First-principles data

At the PBEsol+D3(BJ) level, cubic lanthanum aluminum oxide (+1% biaxial strain in the (001) plane) shows a strain-induced change in total energy of 2.737 meV/atom and a ⟨σ$_{∥}$⟩ (tension positive) of 4.080 GPa. At the DFT-PBEsol level, Sr2CdPBi (Cmc21) (remark: doubtful: the gap is so narrow that the bands may be inverted) shows a CBM effective mass of 0.06 m₀. According to DFT-PBEsol, orthorhombic CsUAuSe$_{3}$ (Cmcm) (remark: doubtful: the result may have an error that comes from the set-up or the analysis) has a largest local spin magnetic moment μ$_{spin}$ of 1.915 μ_B. At the DFT (LDA) level, trigonal ZrPd$_{2}$O$_{6}$ (P$\bar{3}$1m) shows a calculated VBM–CBM gap of 1.2 eV. According to HSE06@PBE, monoclinic In$_{2}$AlN$_{3}$ (Cm) has a calculated VBM–CBM gap of 1.6 eV. At the DFT-r2SCAN level, orthorhombic BeCd$_{3}$TeS$_{3}$ (Amm2) (on the lattice of BeHg3TeS3) shows a strong-absorption edge at α = 10 × 10⁴ cm⁻¹ of 3.155 eV, a power reflection coefficient at 589 nm of 20.72 %, a n(589 nm) of 2.663, a k at 589 nm of 0.133, a n(193 nm) of 2.072 and a k at 193 nm of 1.829. At the DFT-r2SCAN level, tetragonal MnCu$_{5}$Al (P4/mmm) (on the lattice of MnAu5Al) shows a density of electronic states g(E) within roughly 0.4 eV on either side of the Fermi level of 0.400 states/eV per atom and a largest local spin magnetic moment μ$_{spin}$ of 4.430 μ_B. At the DFT-r2SCAN level, rhombohedral Sr$_{2}$CaB$_{6}$O$_{12}$ (R$\bar{3}$) shows an average volume per atom of 12 Å^3/atom.